Compound, Space group, System, Functional, Result
W3Ti, "P4/mmm, no. 123", -, DFT-PBEsol, average DOS within approximately ±0.2 eV of the Fermi level 0.870 states/eV per atom; average vF 5.098 10⁵ m/s
PdSe2F, "C2221, no. 20", uniaxial strain ε = +3% along [100], DFT-PBEsol, average DOS within approximately ±0.2 eV of the Fermi level 0.553 states/eV per atom; strain energy per atom 1.846 meV atom⁻¹; uniaxial stress (tension positive) 1.098 GPa
InCu2Rh, "I-4m2, no. 119", -, DFT (r2SCAN), average DOS within approximately ±0.2 eV of the Fermi level 0.325 states/eV per atom; average vF 7.855 10⁵ m/s; Drude plasma energy ħω_p averaged over directions 6.190 eV; free-carrier plasma energy in the ab plane 5.301 eV; unscreened plasma frequency along c 7.664 eV; ρ0λ averaged over transport directions 10.44 10⁻¹⁶ Ω m²
BaPt4Cd, F-43m, -, r2SCAN-L, average DOS within approximately ±0.2 eV of the Fermi level 0.731 states/eV per atom
AlGaZnTa, "I-4m2, no. 119", -, DFT-PBEsol, average DOS within approximately ±0.2 eV of the Fermi level 0.339 states/eV per atom; average vF 5.512 10⁵ m/s; Hill shear modulus 89.59 GPa; polycrystalline Young's modulus (Hill) 220.9 GPa; single-crystal elastic constant C11 226.0 GPa; single-crystal elastic constant C12 128.3 GPa
CaAuSb, P63mc, +2.4% uniaxial strain along [1-100], sX-LDA, average DOS within approximately ±0.2 eV of the Fermi level 0.035 states/eV per atom
L21 AlCu2Ti, -, uniaxial strain ε = +3% along [110], DFT-PBEsol, average DOS within approximately ±0.2 eV of the Fermi level 0.431 states/eV per atom; average vF 4.822 10⁵ m/s; strain energy per atom 5.861 meV atom⁻¹; uniaxial stress (tension positive) 5.149 GPa
rhombohedral bismuth, "R-3m, no. 166", uniaxial strain ε = +1.5% along [1-100], r2SCAN+rVV10, average DOS within approximately ±0.2 eV of the Fermi level 0.066 states/eV per atom; strain energy per atom 1.065 meV atom⁻¹; uniaxial stress (tension positive) 0.710 GPa
PdTiAs, "P-62m, no. 189", -, DFT (r2SCAN), average DOS within approximately ±0.2 eV of the Fermi level 0.507 states/eV per atom; degree of spin polarisation around EF 43.53 %; largest local spin magnetic moment μ_spin 0.634 μB
InPdSb, "Fmmm, no. 69", lattice fixed to that of AgInSb, vdW-DF-C09, average DOS within approximately ±0.2 eV of the Fermi level 0.454 states/eV per atom
Sc2ZrAlN, P4/mmm, -, DFT (LDA), average DOS within approximately ±0.2 eV of the Fermi level 0.472 states/eV per atom
In2Ru3Ta, "P4/mmm, no. 123", -, DFT (LDA), average DOS within approximately ±0.2 eV of the Fermi level 0.425 states/eV per atom
platinum ditelluride, "P-3m1, no. 164", uniaxial strain ε = -0.5% along [11-20], r2SCAN+SOC, average DOS within approximately ±0.2 eV of the Fermi level 0.386 states/eV per atom; average vF 4.837 10⁵ m/s; strain energy per atom 0.196 meV atom⁻¹; uniaxial stress (tension positive) -0.515 GPa
MoW2, Cmme, on the lattice of TaW2, HSE03+SOC, average DOS within approximately ±0.2 eV of the Fermi level 0.362 states/eV per atom
Ga3ZnBa, "I4mm, no. 107", -, DFT (LDA), average DOS within approximately ±0.2 eV of the Fermi level 0.375 states/eV per atom
AlRu2Si, "Fm-3m, no. 225", uniaxial strain ε = -0.5% along [110], DFT (LDA), average DOS within approximately ±0.2 eV of the Fermi level 0.434 states/eV per atom; average vF 6.045 10⁵ m/s